{"formula": "monoclinic hafnia", "case": "Zr(Hf)–Zr(Hf), charge -1, spin 1/2, about C1 symmetry, nucleus: Hf with 7 O at 2.04 to 2.26 Å, 3.56 Å from the atom with the most spin", "xc": "DD-PBE0 on HSE06 geometries", "net spin on the atom (in its Voronoi cell) [electrons]": 0.010}